crystal & space group & case & method & remark & result \\
\hline
epsilon-SnCu$_{3}$ & Cmcm, #63 & isolated Ge solute atom & r²SCAN & it replaces Sn; with a chemical potential of 0.0 eV for the replaced atom & dissolution energy from the elemental solute 0.09 eV \\
type-II clathrate Ge & - & substitutional N impurity (NGe), 8a site, fractional coordinates 0.12, 0.12, 0.12, growth limit where the defect forms most readily & r2SCAN with HSE06 band edges & - & ΔH$_{f}$ (E$_{F}$ = E$_{VBM}$ + E$_{g}$/2) 2.52 eV \\
okayamalite (Ca$_{2}$SiB$_{2}$O$_{7}$) & - & Li dopant on a Ca site (LiCa) & r2SCAN with HSE06 band edges & further charges may be stable & photoluminescence linewidth at 300 K for recombination of a conduction-band electron with the defect in charge state 0 0.87 eV \\
Zr$_{5}$Sb$_{3}$P(0001) surface & P6$_{3}$/mcm, #193 & ZrP (out of Zr$_{2}$P) termination above Zr$_{3}$Sb$_{3}$ and, on the other side, Zr (out of Zr$_{2}$P) termination above Zr$_{3}$Sb$_{3}$ & r²SCAN & - & averaged surface energy E$_{surf}$ 1.26 J m-2; directionally averaged mean tensile surface stress f 1.2 N/m \\
Mn$_{2}$Sr$_{2}$BaSi$_{4}$O$_{14}$(100) surface & C2, #5 & half a layer of BaMn$_{2}$ termination above 2 O & r2SCAN+U & - & sphere-integrated magnetic moment of the topmost manganese atoms 3.00 μB \\
Ca$_{2}$NF & Fd-3m, #227 & N vacancy (VN), at the chemical potential limit most favorable to the defect & r2SCAN with HSE06 band edges & - & defect formation energy of the +3 charge state for E$_{F}$ at the valence band edge -2.91 eV; defect formation energy of the +2 charge state for E$_{F}$ at the valence band edge -2.75 eV; defect formation energy of the +1 charge state for E$_{F}$ at the valence band edge -1.35 eV \\
L10 GaTi(001) surface & P4/mmm, #123 & Ti termination above Ga and, on the other side, Ga termination above Ti & r²SCAN & - & averaged surface energy E$_{surf}$ 2.40 J m-2; directionally averaged mean tensile surface stress f 0.7 N/m \\
Zn$_{6}$ZrHf(10-10) surface & P-6m2, #187 & 2 Zn termination above Zn and Hf and, on the other side, 2 Zn termination above Zn and Zr & r²SCAN & - & averaged surface energy E$_{surf}$ 1.30 J m-2; directionally averaged mean tensile surface stress f 2.2 N/m \\
antifluorite Ca$_{2}$Ge & - & Li dopant on a Ca site (LiCa) & r2SCAN with HSE06 band edges & - & trap level E$_{t}$ − E$_{v}$ (0/-) 0.36 eV; trap depth E$_{c}$ − E$_{t}$ (0/-) 0.67 eV \\
MnCs$_{4}$As$_{2}$S$_{8}$(010) surface & P-1, #2 & Cs termination above 2 S & r2SCAN+rVV10 & - & tensile surface stress τ averaged over in-plane directions 0.1 N/m \\
chalcopyrite SnZnN$_{2}$ & - & native Sn interstitial (Sn$_\text{i}$) & r2SCAN with HSE06 band edges & further charges may be stable & trap depth E$_{c}$ − E$_{t}$ (+/0) 0.01 eV \\
C$_{9}$H$_{5}$N$_{3}$ & P2$_{1}$/c, #14 & O dopant on a N site (ON), Wyckoff 4e, x = 0.27, y = 0.08, z = 0.11, equilibrated with the competing phases the compound would decompose into & r2SCAN+rVV10 with HSE06 band edges & further charges may be stable & defect formation energy of the +1 charge state for E$_{F}$ at the valence band edge 0.42 eV; defect formation energy of the 0 charge state for E$_{F}$ at the valence band edge 1.66 eV; defect formation energy of the -1 charge state for E$_{F}$ at the valence band edge 5.52 eV \\
cubic ZnSe & - & Hf dopant on a Zn site (HfZn) & r2SCAN with HSE06 band edges & further charges may be stable & ZPL position for hole capture by a center of charge +1 1.60 eV; E$_{rel}$ (h⁺ capture at q = +1) 0.28 eV; mean energy of the phonons coupled to hole capture by a centre of charge +1 24 meV; lower bound on the HR factor for hole capture at charge +1 11.4; classical hole capture barrier (q = +1) 1.58 eV; photoluminescence peak energy for radiative recombination of a valence-band hole with the defect in charge state +1 1.32 eV \\
Fe$_{5}$CaO$_{7}$(130) surface & Cmcm, #63 & CaO (out of CaO$_{3}$) termination above 2 O, 2 Fe, 2 O (out of CaO$_{3}$), 2 Fe, 2 O, 2 Fe, 2 O, 2 Fe, CaO$_{3}$, 2 Fe, 2 O, 2 O, 2 Fe, CaO$_{3}$ and 2 Fe, from the bulk band edges & HSE06 & - & IP 4.2 eV \\
NaErCl4 & P2/c & (100) surface, ending in half a plane of Na over Cl, from the bulk band edges & r2SCAN+rVV10 & 4f levels left out & IP 7.0 eV \\
Nd$_{3}$Li$_{4}$Ge$_{4}$(100) surface & Immm, #71 & Nd3Li4Ge4 termination above Nd3Li4Ge4 & r²SCAN & - & E$_{surf}$ 1.2 J m-2 \\
Ru$_{2}$CaO$_{6}$(10-10) surface & P-31m, #162 & 2 O termination above Ru, from the bulk band edges & r²SCAN & - & E$_{vac}$ − E$_{CBM}$ 5.8 eV \\
ferroelectric orthorhombic ZrO$_{2}$ & - & Sb dopant on a Zr site (SbZr) & r2SCAN with HSE06 band edges & - & trap level E$_{t}$ − E$_{v}$ (+/-) 3.20 eV; trap depth E$_{c}$ − E$_{t}$ (+/-) 2.29 eV \\
(Ga$_{0.875}$Y$_{0.125}$)$_{2}$O$_{3}$ & C2/m, #12 & random solid solution & HSE06 & - & calculated E$_{gap}$ with SO coupling 4.09 eV \\
InSc$_{2}$YO(100) surface & P4/mmm, #123 & YScO termination above ScIn & r²SCAN & - & work function φ 3.1 eV \\
K2AuP & Cmcm & interstitial K, in the growth that favours it most & r2SCAN+rVV10 with HSE06 band edges & - & defect formation energy of the +1 charge state for E$_{F}$ at the valence band edge 0.83 eV; defect formation energy of the 0 charge state for E$_{F}$ at the valence band edge 2.28 eV \\
Cs4KLiFe2F12 & R-3m & neutral Fe vacancy, Fe-rich & r2SCAN+U & ends as Li on Fe's site beside a vacancy of Li & formation energy 11.8 eV \\
MoTeO$_{6}$ & R-3, #148 & Mo vacancy (VMo), equilibrated with the crystal's decomposition phases & r2SCAN with HSE06 band edges & - & defect formation energy of the +4 charge state for E$_{F}$ at the valence band edge -0.40 eV; defect formation energy of the +3 charge state for E$_{F}$ at the valence band edge 1.58 eV; defect formation energy of the +1 charge state for E$_{F}$ at the valence band edge 5.15 eV; defect formation energy of the -4 charge state for E$_{F}$ at the valence band edge 16.74 eV \\
rutile SnO$_{2}$ & - & H$_\text{i}$ diffusion, charge state +1 & HSE06 & - & E$_{m}$ along [0 0 1] 0.79 eV \\
GeSi$_{15}$(131) surface & P-1, #2 & GeSi$_{15}$ termination above GeSi$_{15}$ & r²SCAN & - & work function φ 4.8 eV \\
Ba$_{2}$Si$_{5}$N$_{8}$ & Pmn2$_{1}$, #31 & Si vacancy (VSi), on the 2a site, fractional coordinates 0, 0.6, 0.47 & HSE06 & - & trap level E$_{t}$ − E$_{v}$ (3-/4-) 2.73 eV; trap depth E$_{c}$ − E$_{t}$ (3-/4-) 1.40 eV \\
Hf(S$_{0.2405}$Se$_{0.7595}$)$_{2}$ & P-3m1, #164 & random solid solution & r2SCAN+rVV10 & - & volume 25 Å3/atom \\
Y2Co3Si5 & Ibam & (021) surface, ending in Y2Co3Si5 over Y2Co3Si5 & r²SCAN & - & sphere-integrated magnetic moment of the topmost cobalt atoms 0.36 μB \\
Y$_{5}$Gd$_{3}$O$_{12}$ & P1, #1 & neutral Y vacancy (VY), 1a site (0.97, 0.18, 0.72), Y-rich conditions & r²SCAN & - & formation energy 13.7 eV \\
perovskite TiLaO$_{3}$(001) surface & Pnma, #62 & 2 O termination above O & r²SCAN & - & outward shift δz of outer O atoms with respect to mid-slab -0.28 angstrom \\
FeVO$_{4}$·H$_{2}$O(010) surface & P-1, #2 & H (out of OH) termination above O, H, O (out of OH) and Fe & r2SCAN+U & - & outward shift δz of outer H atoms with respect to mid-slab -0.48 angstrom \\
zircon-type ScAsO$_{4}$ & I4$_{1}$/amd, #141 & Si dopant on an As site (SiAs) & r2SCAN with HSE06 band edges & further charges may be stable & trap level E$_{t}$ − E$_{v}$ (0/-) 1.41 eV; trap depth E$_{c}$ − E$_{t}$ (0/-) 4.59 eV \\